Calculated properties

## polar orthorhombic (Pca21) HfO2 with Ho on 6.25% of the cation sites and compensating vacancies on 1.56% of the O sites, stress-free, one quasi-random Hf30Ho2O63 cell, single domain, axis 1 the long one and 3 along the polarization as counted from fluorite
r2SCAN meta-GGA results
remark: not checked against measurements
d33: -1.6 pm/V
d31: -3.2 pm/V
d32: -1.9 pm/V
d15: -3.2 pm/V
d24: 6.6 pm/V
effective piezoelectric coefficient d33,f of a clamped film along c: -3.10 pm/V

## wurtzite Zn₀.₆₇Mg₀.₃₃O containing 4.17 at.% beryllium relative to total cations, zero stress, single Zn₃₀Mg₁₆Be₂O₄₈ SQS, monodomain state
HSE06 hybrid DFT results
remark: the same calculation in r2SCAN+rVV10 missed its lab check
d33: 11.9 pm/V
d31: -5.4 pm/V
d15: -8.5 pm/V
effective piezoelectric coefficient d33,f of a clamped film along c: 6.47 pm/V

## wurtzite ZnS containing 4.17 at.% calcium relative to total cations, zero stress, single Zn₄₆Ca₂S₄₈ SQS, monodomain state
r²SCAN+rVV10 results
remark: not checked against measurements
d33: 4.2 pm/V
d31: -2.3 pm/V
d15: -5.5 pm/V
effective piezoelectric coefficient d33,f of a clamped film along c: 2.48 pm/V

## Pca2₁ HfO₂ with 6.25% Sc on cation sites and 3.12% H on anion sites, zero stress, single Hf₃₀Sc₂O₆₂H₂ SQS, single domain, axis 1 ∥ long axis, axis 3 ∥ P (fluorite reference)
DFT-LDA results
remark: not checked against measurements
d33: -2.3 pm/V
d31: -1.3 pm/V
d32: -1.9 pm/V
d15: -1.6 pm/V
d24: 6.8 pm/V
effective piezoelectric coefficient d33,f of a clamped film along c: -3.37 pm/V

## Sc,W-codoped polar orthorhombic ZrO₂ (Pca2₁) with 6.25% Sc and 3.12% W on the cation sites, zero stress, single Zr₂₉Sc₂WO₆₄ SQS, single domain, axis 1 ∥ long axis, axis 3 ∥ P (fluorite reference)
DFT-LDA results
remark: not checked against measurements
d33: -3.5 pm/V
d31: -1.5 pm/V
d32: -2.8 pm/V
d15: -2.5 pm/V
d24: 9.0 pm/V
effective piezoelectric coefficient d33,f of a clamped film along c: -4.95 pm/V

## Pca2₁ HfO₂ with 12.5% Gd on cation sites and 6.25% F on anion sites, zero stress, single Hf₂₈Gd₄O₆₀F₄ SQS, single domain, axis 1 ∥ long axis, axis 3 ∥ P (fluorite reference)
DFT (PBEsol) results
remark: not checked against measurements
d33: -2.1 pm/V
d31: -1.5 pm/V
d32: -1.7 pm/V
d15: -1.6 pm/V
d24: 8.4 pm/V
effective piezoelectric coefficient d33,f of a clamped film along c: -3.18 pm/V

## Pca2₁ HfO₂ with 18.8% Pr on cation sites, compensated by vacancies on 4.69% of O sites, zero stress, single Hf₂₆Pr₆O₆₁ SQS, single domain, axis 1 ∥ long axis, axis 3 ∥ P (fluorite reference)
r2SCAN meta-GGA results
remark: not checked against measurements; the polar phase is strongly distorted
d33: -1.2 pm/V
d31: -2.9 pm/V
d32: -0.4 pm/V
d15: 1.0 pm/V
d24: 4.9 pm/V
effective piezoelectric coefficient d33,f of a clamped film along c: -2.26 pm/V